DFT results

cyclohexaselenium (Se), under 3 GPa pressure by rev-vdW-DF2 (remark: doubtful) → hole effective mass (harmonic mean over directions) 0.217 m₀ [experimental value: Se (trigonal, P3121) at ambient pressure: hole mass 1.4 m_e (density-of-states)]
AlB4N5 (space group #82), uniaxial [001] strain of +1.5% by DFT (PBEsol) → hole effective mass (harmonic mean over directions) 0.612 m₀, E(ε) − E(0) 2.355 meV/atom, applied uniaxial stress (σ > 0 for tension) 7.820 GPa
ordered CdS0.5Se0.5 (space group #156), shear strain of +2.25% between the [11-20] and [1-100] directions by DFT (PBEsol) → hole effective mass (harmonic mean over directions) 0.233 m₀, E(ε) − E(0) 0.633 meV/atom, τ 0.345 GPa
BaNb2O6 (space group #51) by r2SCAN meta-GGA (remark: doubtful) → hole effective mass (harmonic mean over directions) 2.113 m₀
Ba3SSe2 (space group #71), shear strain of +4.5% between the [001] and [100] directions by r2SCAN meta-GGA → hole effective mass (harmonic mean over directions) 0.563 m₀, E(ε) − E(0) 8.604 meV/atom, τ 1.734 GPa
SnGe5N8 (space group F-43m), on the lattice of SnSi5N8 by GLLB-SC → hole effective mass (harmonic mean over directions) 1.069 m₀
zircon-type HfSiO4, uniaxial [001] strain of -1% by r2SCAN meta-GGA (remark: doubtful: two programs disagree under PBEsol) → hole effective mass (harmonic mean over directions) 2.237 m₀
Al7PAs2Sb4 (space group #160), under 6 GPa pressure by r2SCAN+D4 → hole effective mass (harmonic mean over directions) 0.308 m₀
C8H2Cl4O4 (space group C2/m) by r2SCAN+D3(BJ) (remark: doubtful) → hole effective mass (harmonic mean over directions) 6.079 m₀
Sr2HfSnO6 (space group #225), under 10 GPa pressure by TASK (remark: doubtful) → hole effective mass (harmonic mean over directions) 1.180 m₀
scheelite-type CaMoO4 (space group #88) by AM05 → hole effective mass (harmonic mean over directions) 2.162 m₀
Mg2PbCl6 (space group #162), biaxial ε∥ = +3%, (0001) plane by HSE06 hybrid DFT (remark: doubtful) → hole effective mass (harmonic mean over directions) 0.934 m₀
S (space group Cmcm), at 3 GPa by r2SCAN+D3(BJ) (remark: doubtful) → hole effective mass (harmonic mean over directions) 0.451 m₀
ordered Hg0.25Cd0.75S0.875Se0.125 (space group #156) by DFT (PBEsol) (remark: doubtful: the gap is so narrow that the bands may be inverted) → hole effective mass (harmonic mean over directions) 0.213 m₀
Lu3In3Se2S4 (space group #1) by DFT (PBEsol) → hole effective mass (harmonic mean over directions) 0.336 m₀, G_VRH 19.23 GPa, VRH Young's modulus 48.17 GPa, Poisson's ratio (Voigt–Reuss–Hill average) 0.253, longitudinal wave speed cL in a polycrystal 2.988 km/s
C6H4ClN3 (space group #2) by PBEsol+D3(BJ) (remark: doubtful) → hole effective mass (harmonic mean over directions) 4.292 m₀